Simulation summary

rhombohedral LaIr$_{12}$B$_6$ (R$\bar{3}$m, rhombohedral); DFT-r2SCAN; formation energy -0.34 eV per atom
monoclinic Na$_3$ScCr$_2$S$_6$ (C2/m, monoclinic); DFT-r2SCAN; formation energy -1.50 eV per atom
CaCuTi(PO4)3 (R3c); DFT-r2SCAN; formation energy -2.47 eV per atom
trigonal K$_3$AgPu$_2$O$_9$ (P$\bar{3}$m1, trigonal); r²SCAN+U; formation energy -2.06 eV per atom
triclinic C$_{13}$H$_{17}$NO$_3$SSe$_2$ (P$\bar{1}$, triclinic); r²SCAN+rVV10; formation energy -0.20 eV per atom
orthorhombic KSrAsO$_4$ (P2$_1$2$_1$2$_1$, orthorhombic); DFT-r2SCAN; formation energy -2.31 eV per atom
tetragonal WIr (P4/mmm, tetragonal); DFT-r2SCAN; formation energy -0.29 eV per atom
hexagonal Ti$_4$AlSnC$_2$ (P$\bar{6}$m2, hexagonal); DFT-r2SCAN; formation energy -0.79 eV per atom